Calculated properties

crystal & symmetry & method & result \\
\hline
tetragonal NiCu6Ga & I4/mmm & r²SCAN & resistivity times mean free path along worst axis 10.0 ×10⁻¹⁶ Ω m² \\
tetragonal Fe2MoAl & P4/mmm & r²SCAN & resistivity times mean free path along worst axis 19.8 ×10⁻¹⁶ Ω m² \\
orthorhombic Sc4NCl6 & Pbam & r²SCAN & resistivity times mean free path along worst axis 459 ×10⁻¹⁶ Ω m² \\
hexagonal CrCoAs & P-62m & r²SCAN & resistivity times mean free path along worst axis 47.7 ×10⁻¹⁶ Ω m²; spin polarisation of current 48 % \\
La4RuAg3 & P4/mmm & r²SCAN & resistivity times mean free path along worst axis 27.2 ×10⁻¹⁶ Ω m² \\
Y2Pt3CuAl4 & P-4m2 & r²SCAN & resistivity times mean free path along worst axis 25.6 ×10⁻¹⁶ Ω m² \\
monoclinic MgRhAl11 & C2/m & r²SCAN & resistivity times mean free path along worst axis 15.6 ×10⁻¹⁶ Ω m² \\
Y3CS2 & Immm & r²SCAN & resistivity times mean free path along worst axis 24.7 ×10⁻¹⁶ Ω m² \\
Hf2IrAu & P4/mmm & r²SCAN & resistivity times mean free path along worst axis 29.8 ×10⁻¹⁶ Ω m² \\
monoclinic Ca2InSn & P21/m & r²SCAN & resistivity times mean free path along worst axis 101 ×10⁻¹⁶ Ω m² \\
orthorhombic La3Pt4Zn4 & Immm & r²SCAN & resistivity times mean free path along worst axis 28.3 ×10⁻¹⁶ Ω m² \\
monoclinic Sr2Ir2Zn3Ga & Cm & r²SCAN & resistivity times mean free path along worst axis 34.5 ×10⁻¹⁶ Ω m² \\
La3Ga3Si & Imm2 & r²SCAN & resistivity times mean free path along worst axis 57.3 ×10⁻¹⁶ Ω m²; spin polarisation of current 39 % \\
trigonal TaBS & P-3m1 & r2SCAN+rVV10 & resistivity times mean free path along worst axis 956 ×10⁻¹⁶ Ω m² \\
tetragonal CrPd3 & I4/mmm & r²SCAN & resistivity times mean free path along worst axis 12.1 ×10⁻¹⁶ Ω m² \\
tetragonal AuSn3Se4 & I4/mmm & r2SCAN+rVV10 & resistivity times mean free path along worst axis 24.2 ×10⁻¹⁶ Ω m² \\